Crystal; Case; Theory; Remark; Quadrupole coupling C_Q of ¹⁷O [MHz]
a-InGaZnO₄ model prepared by cooling at 270 K/ps; O atom (bonded to 2 Ga and 1 Zn at 1.83 to 1.92 Å), defect-free, quenched sample 3; HSE06 on r2SCAN geometries; "such values missed their lab check; a learned potential made the glass"; 5.76